crystal  system  method  remark  surface stress along the cell's 5.23 Å edge (positive if tensile) [N/m]  surface stress perpendicular to the cell's 5.23 Å edge (positive if tensile) [N/m]  magnitude of the shear surface stress along the cell's 5.23 Å edge [N/m]
vacuum-separated ZrO₂ (-101) slab containing 8 cation layers and constructed from the monoclinic structure (space group P21/c)  O adatoms bound as peroxide, 1 per 35 Å² on each surface  r2SCAN+rVV10  not checked against measurements  -0.63  3.47  0.31